Calculated properties

Crystal	Symmetry	System	Functional	Remark	Result
Pd₂GeO₆	-	As_O (next to 2 Ge and 1 Pd) in a sheet, 1/30 substitution	HISS	doubtful	ionization potential 7.93 eV
ordered Zr₀.₇₅Ti₀.₂₅Se₀.₂₅Te₁.₇₅	P3m1	-	r²SCAN+D3(BJ)-ATM	-	electronic density of states near the Fermi level (within about 0.4 eV) 0.370 states/eV per atom
Zr₂PbSrSe₆	Pmn2₁	-	PBEsol	-	average volume per atom 25.0 A^3/atom
YScN2	C2/m	-	PBEsol	-	average volume per atom 12.8 A^3/atom
RuTi₃Zr₂N₆ (010)	C2/m	13.8 Å thin film	PBEsol	-	surface energy 2.53 J/m2
MoSc₃N₄	P2/c	S_N (next to 1 Mo and 5 Sc), 1/16 substitution	PBEsol	-	electronic density of states near the Fermi level (within about 0.4 eV) 0.246 states/eV per atom
Ge₆Si₃C	Cm	Bi_Ge (site 3 of 6), 1/18 substitution	r2SCAN	-	electronic density of states near the Fermi level (within about 0.4 eV) 0.170 states/eV per atom
Co₂IrSc₄ (101̄1)	R3̄m	11.2 Å thin film	optPBE-vdW	-	electronic density of states near the Fermi level (within about 0.2 eV) 0.798 states/eV per atom
AlGa₃Sc₂N₆ (010)	Cmmm	19.2 Å thin film	r²SCAN+rVV10	-	electron affinity 3.16 eV
Ga₂InP₃	Pmn2₁	neutral In_Ga (site 2 of 2), 24-atom supercell, referenced to the pure elements	PBEsol	-	energy of formation 0.52 eV
ordered Hg₀.₂Zn₀.₈S₀.₈Se₀.₂ (100)	Imm2	3.9 Å thin film	r2SCAN	-	mean nearest-neighbour (NN) spacing 2.286 Å; film thickness measured between the outermost atomic centers 2.687 Å; shortest interatomic contact 2.238 Å
Ir₂TiScLa (100)	I4̄m2	8.5 Å thin film	optB86b-vdW	doubtful: it includes the strain energy of another functional's geometry	surface energy 1.57 J/m2
NiRuY₂	Fm3̄m	-	PBEsol	-	average volume per atom 18.8 A^3/atom
Au	Im3̄m	Rh_Au, 1/32 substitution	PET-OMat-S (machine-learned potential)	-	ΔE_sub 0.56 eV
SrCaMgAsSb	Cmc21	(100) surface, 4.5 Å film	BLYP	-	electron affinity 2.10 eV
AlNiIrY₂ (100)	Imm2	4.1 Å thin film	HSE06	-	work function 3.20 eV
WSrO₄ (010)	P2/c	11.6 Å thin film	PBEsol	-	calculated bandgap energy 3.87 eV
Ba2OHI	C2/m	(100) surface, 18.2 Å film	HISS	doubtful: it includes the strain energy of another functional's geometry	surface energy 0.32 J/m2
Mn₃Nb₂Ta (110)	P4/mmm	4.3 Å thin film	r2SCAN	-	work function 4.42 eV
Ag2In2SeTe3	C2	I substituting for Te (site 1 of 2), 8.33% I	PBEsol	-	calculated HOMO-LUMO gap 0.000 eV
orthorhombic TaLaO₄	-	Pd_Ta, 25% Pd doping	PBEsol+SOC	-	total spin moment per cell 0.984 Bohr magnetons; largest absolute orbital contribution to an atom's magnetic moment 0.018 Bohr magnetons
SnNb₅	C2/m	Sb_Sn, 1/4 substitution	LDA	doubtful: it includes the strain energy of another functional's geometry	ΔE_sub -0.10 eV
Zn₂RhIr₂Y₃Mg	Amm2	neutral Rh_Y (site 1 of 2), supercell size: 36 atoms	PBEsol	-	electronic density of states near the Fermi level (within about 0.4 eV) 0.477 states/eV per atom
chalcopyrite AgGaSe2	I-42d	Ru substituting for Ga, 1 in 10	PBEsol	doubtful: the moment doesn't fit the electron count, so bands are partly filled on this k-mesh	total spin moment per cell 0.744 Bohr magnetons; maximum site-projected spin moment 0.382 Bohr magnetons
Mo₂TaC₂	P4/mbm	-	PBEsol+DMFT	-	calculated bandgap energy 0.00 eV
AgSO₄ (100)	I4̄	5.9 Å thin film	LDA	-	electronic density of states near the Fermi level (within about 0.2 eV) 0.639 states/eV per atom
Cu₃Ag₂	-	slab cut parallel to the (101) plane, thickness ≈ 8 Å, Ir substituted for the outermost Ag	r2SCAN	-	work function 4.85 eV
GaBAl₃N₅	Cm	-	PET-OMat-S (machine-learned potential)	-	highest Gamma-point phonon wavenumber of the calculated cell 914.0 cm^-1
BaAuSn	P63/mmc	(11-20) surface, 7.0 Å film	r²SCAN+SOC	doubtful	electronic density of states near the Fermi level (within about 0.2 eV) 1.038 states/eV per atom
Al₄Pt₂Ru (0001)	R3̄m	13.7 Å thin film	HSE06	-	calculated bandgap energy 0.00 eV
Y₅N (112̄0)	R3̄m	5.2 Å thin film	v2-sregTM	-	work function 3.05 eV
LaCsTe₂ (112̄0)	R3m	11.7 Å thin film	SG4	doubtful: it includes the strain energy of another functional's geometry	surface energy 0.40 J/m2